Calculated properties

r2SCAN predicts that YNiZnGa2 (space group I-4m2, tetragonal) has a DOS at the Fermi level of 0.57 per eV per atom.

r2SCAN gives WRh2Pt (space group Amm2) a DOS at the Fermi level of 0.67 per eV per atom.

r2SCAN predicts that Y3Co2Pt (space group P4/mmm, tetragonal) has a DOS at the Fermi level of 0.39 per eV per atom.

r2SCAN predicts that Nb2RhPd (space group P4/mmm, tetragonal) has a DOS at the Fermi level of 0.83 per eV per atom.

r2SCAN predicts that Ca3RhIn2 (space group C2/c) has a DOS at the Fermi level of 0.42 per eV per atom.

r2SCAN gives SrCu2Zn10 (space group Fmmm) a DOS at the Fermi level of 0.37 per eV per atom.

r2SCAN predicts that Hf6RuZn5 (space group Cmmm) has a DOS at the Fermi level of 0.19 per eV per atom.

r2SCAN predicts that BaSrAg2Zn2 (space group P-3m1) has a DOS at the Fermi level of 0.57 per eV per atom.

r2SCAN gives Ni3PtN (space group Pm-3m, cubic) a DOS at the Fermi level of 1.09 per eV per atom.

r2SCAN predicts that Ni12ZnB5 (space group Immm, orthorhombic) has a DOS at the Fermi level of 0.43 per eV per atom.

r2SCAN gives Sr2Au3Ga5 (space group Ibam, orthorhombic) a DOS at the Fermi level of 0.36 per eV per atom.

r2SCAN+rVV10 predicts that LaAcTh2Sb4 (space group P2/m, monoclinic) has a DOS at the Fermi level of 0.47 per eV per atom.

r2SCAN gives La2Ni4InSb3 (space group P-4m2, tetragonal) a DOS at the Fermi level of 0.48 per eV per atom.

r2SCAN+U predicts that Ca2NiFeO6 (space group C2/m, monoclinic) has a DOS at the Fermi level of 0.19 per eV per atom.

r2SCAN gives La2RhPt3Al4 (space group P-4m2, tetragonal) a DOS at the Fermi level of 0.64 per eV per atom.

r2SCAN predicts that NbFeRuIr (space group Pmmm) has a DOS at the Fermi level of 0.58 per eV per atom.

r2SCAN gives TiTa4Mo (space group C2/m, monoclinic) a DOS at the Fermi level of 1.19 per eV per atom.

r2SCAN gives CaYIr6B4 (space group Pmmm, orthorhombic) a DOS at the Fermi level of 0.24 per eV per atom.

r2SCAN predicts that Y3Pt5Cu2 (space group P4/mbm) has a DOS at the Fermi level of 0.38 per eV per atom.

r2SCAN predicts that MnCu5Zn8 (space group C2, monoclinic) has a DOS at the Fermi level of 0.24 per eV per atom.

r2SCAN predicts that YNi3Si3 (space group I4/mmm, tetragonal) has a DOS at the Fermi level of 0.36 per eV per atom.

r2SCAN gives Sr3Ag4Al4 (space group I-43m, cubic) a DOS at the Fermi level of 0.89 per eV per atom.

r2SCAN+rVV10 gives HgSb2 (space group Cmcm) a DOS at the Fermi level of 0.36 per eV per atom.

r2SCAN gives Y4SiCSb (space group Cmcm) a DOS at the Fermi level of 0.55 per eV per atom.